DFT results

* Ba4Mo3O10 [I4/mmm], (103) surface, ending in O over MoO and Ba: r2SCAN E_vac − EF 2.35 eV
* C3 Ce2 Mo2 (100) surface [C2/m, no. 12], terminated by a half layer of C over Ce: r2SCAN E_vac − EF 3.66 eV
* Ga1 Ni2 Y2 (101) surface [Immm, no. 71], terminated by a half layer of Ga over Y: r2SCAN E_vac − EF 3.13 eV
* La3 Pd4 (101̄1) surface [R3̄, no. 148], terminated by La over Pd: r2SCAN E_vac − EF 2.81 eV
* cubic Laves phase CaPd₂ (110) surface, terminated by a half layer of Pd over CaPd: r2SCAN E_vac − EF 3.77 eV
* S8 V7 (100) surface [P1̄, no. 2], terminated by 2 S over V: r2SCAN E_vac − EF 5.32 eV
* Ca8 In3 (001) surface [P1̄, no. 2], terminated by 3 Ca over In: r2SCAN E_vac − EF 2.69 eV
* ZrRh4Zn2Ga [P4/mmm], (101) surface, ending in half a plane of Zn over Rh: r2SCAN E_vac − EF 4.34 eV
* MnIr3Al4 [Pmmm], (010) surface, ending in MnIrAl2 over Ir2Al2: r2SCAN E_vac − EF 4.71 eV
* AgIn3Sb2Te2 [P-4m2], (101) surface, ending in Sb over In and Te: r2SCAN+rVV10 E_vac − EF 5.32 eV
* As1 Bi2 Ti6 (112̄0) surface [P6̄2m, no. 189], terminated by 2 Ti over Bi₂As: r2SCAN E_vac − EF 3.24 eV
* CrB-type NiB (010) surface, terminated by Ni over B: r2SCAN E_vac − EF 5.07 eV
* LaRhC2 [P41], (112) surface, ending in Rh over LaRh2: r2SCAN E_vac − EF 3.02 eV
* C15 TmIr₂ (311) surface, terminated by a half layer of Ir over Tm: r2SCAN E_vac − EF 4.13 eV
* Fe5 Si3 (100) surface [Im3̄m, no. 229], terminated by FeSi₃ over 4 Fe: r2SCAN E_vac − EF 4.43 eV
* K1 O10 V4 (021) surface [Cmcm, no. 63], terminated by 2 O (out of 3 O) over V: r2SCAN E_vac − EF 5.05 eV